Simulation summary

an O vacancy near the interface of amorphous HfO2 on amorphous Al2O3, 0.9 Å into the amorphous Al2O3 from interface 1, at a site bonded to 2 Al + 1 Hf by HISS (remark: one site in one model; a metastable level in HSE06; a lower structure may be missing; the same calculation in HSE06 missed its lab check) → transition level above valence band of amorphous HfO2 (+2/+1) 4.61 eV
monoclinic HfO2 in P21/c, Ti on Hf's site next to interstitial N, net spin 0 μB at charge +3 and 1 μB at charge +2, in a metastable form at charge +2 by HISS (remark: it has rearranged away from the named sites; such values missed their lab check) → relaxation energy (charge +3, from the geometry of charge +2) 1.15 eV, Huang Rhys factor (charge +3, from the geometry of charge +2) 22, effective phonon energy (charge +3, along the +3/+2 configuration coordinate) 47 meV, relaxation energy (charge +2, from the geometry of charge +3) 1.19 eV, Huang Rhys factor (charge +2, from the geometry of charge +3) 24, effective phonon energy (charge +2, along the +3/+2 configuration coordinate) 45 meV